HSE06 on r²SCAN+rVV10 geometries predicts that anatase TiO$_2$:Sr,Ta (1 Sr and 2 Ta at Ti sites, 8-formula-unit cell) (most stable configuration found, fully relaxed cell) (remark: the same calculation in r2SCAN+rVV10 missed its lab check; these methods wrongly put other TiO2 phases below rutile) has an E$_{rel}$ (rutile reference) of -144.0 meV per formula unit. RPBE//rev-vdW-DF2 predicts that SiBr3 adsorbed on Mo(110) (remark: the same calculation in rev-vdW-DF2 missed its lab check; some starts fell apart, so it may be short-lived) has a formation energy relative to HBr(g), SiH$_4$(g) and H$_2$(g) of -2.27 eV. GGA-PBEsol gives adsorbed atomic S on the (111) surface of Ag (Fm-3m) (unreconstructed, with the B step (close-packed, with a triangular microfacet), on the vicinal (332) surface with terraces 13.2 Å wide, one S per 8.6 Å of step, with S at the step, bonded to 1 Ag of the step's foot, 2 Ag of the step's edge and 2 Ag of the terrace) a z − z(unrelaxed step edge) of -0.36 Å, a lateral offset from the unrelaxed step edge toward the lower terrace of 2.11 Å and a closest S-Ag contact of 2.51 Å. r²SCAN with semicore states predicts that an O atom (bonded to 3 In at 2.01 to 2.09 Å) in non-crystalline In$_2$O$_3$ (pristine structure from quench run 3) (remark: such values missed their lab check; a learned potential made the glass) has a ¹⁷O quadrupole coupling constant (C_Q) of 4.77 MHz.